Calculated properties

crystal  case  theory  remark  Hf 4f core-level shift relative to the same atom in the defect-free structure [eV]
(100)-oriented orthorhombic Hf0.5Zr0.5O2 on amorphous SiO2  Hf atom (bonded to 6 O at 1.92 to 2.71 Å and 1 Si at 2.60 Å; 2.2 Å from the defect's centre; 1.2 Å into the orthorhombic Hf0.5Zr0.5O2 from the interface) at an O vacancy (charge -2; 0.4 Å into the orthorhombic Hf0.5Zr0.5O2 from the interface) in a stack  r²SCAN ΔSCF on HSE06 geometries  atoms' shifts narrowly missed their lab check; one small model of the interface; the alloy is an ordered stand-in; the frozen core made Hf's shifts 21% too large in test molecules  -1.63